Simulation summary

orthorhombic H3LiMg in Pna2_1, No. 33; r2SCAN; clamped-ion dielectric permittivity ε(∞) 3.76; lowest Γ-point optical vibrational wavenumber 145 cm⁻¹; highest zone-centre phonon wavenumber with the longitudinal-optical (LO) correction 1450 cm⁻¹; mean infrared-active phonon frequency 356 cm⁻¹
TlTaS3 in Pnma; r2SCAN+rVV10; formation energy per atom -0.96 eV/atom
orthorhombic NiSi3Y in Cmmm, No. 65; r2SCAN, from the optical spectrum; conduction-electron plasma energy 4.19 eV
trigonal P2SrZn2 in P-3m1, No. 164; r2SCAN; heavier-carrier mean m* 0.37 mₑ
orthorhombic InLiMg2 in Pmmn, No. 59, wavelength: 250, thickness: 10; PBE, for the best-conducting or the mean polarisation; lowest plasmon energy ħω_p (highest-conductivity or averaged polarization) 10.83 eV
LiRuP in P4/nmm; linear response in PBEsol; electron-phonon coupling parameter λel-ph 0.23
rhombohedral LuS2Zr in R-3m, No. 166; r2SCAN; computed energy gap 0.00 eV
tetragonal B2BeTc2 in P4/mbm, No. 127; a learned potential, which relaxed it where DFT didn't; MLIP equilibrium volume V0 9.34 Å³ per atom; formation energy ΔEf predicted by a machine-learned interatomic potential (MLIP) for its own relaxed structure -0.502 eV/atom; MLIP E_hull (MLIP-relaxed structure) -106 meV atom⁻¹